Computed values

r2SCAN+SOC gives tetragonal CuIn₂BiSe₂ in I-4m2 a calculated band gap of 0.00 eV.
HSE predicts that tetragonal Ir₅InAl₄ in P4/mmm has an elastic constant C33 of 360.1 GPa, an elastic constant C44 of 105.6 GPa, a Poisson's ratio (Hill average) of 0.287, a longitudinal speed of sound in a polycrystal of 5.290 km/s, a transverse speed of sound in a polycrystal of 2.890 km/s and an elastic Debye temperature of 398.1 K.
SevenNet-l3i5 (machine-learned potential) gives rhombohedral MgCd₃S₂Se₂ in R3m a formation energy of -0.80 eV/atom.
PET-OMat-S (machine-learned potential) predicts that NbCr3C4 in Fmm2 has a lowest optical phonon at the zone centre (negative if imaginary) of 284.8 cm⁻¹.
GGA-PBEsol predicts that monoclinic Co₂Ni₃Pt₃Al₄ in Pm (at 15 GPa) has a density of states within about 0.4 eV of the Fermi level of 0.757 states/eV per atom, a spin polarisation near the Fermi level of -13.82 % and a largest spin moment on one atom of 0.663 μB.
GGA-PBEsol predicts that BaSrMgLaTe4 in P2/m has an elastic Debye temperature of 201.4 K.
MACE-MPA-0 (machine-learned potential) gives K2Rb2TeSe in Imma (remark: without LO-TO splitting) a highest zone-center phonon of 129 cm-1.
HSE06+D3 gives triclinic C₆H₁₂Bi₂O₈ in P-1 a calculated band gap of 2.97 eV.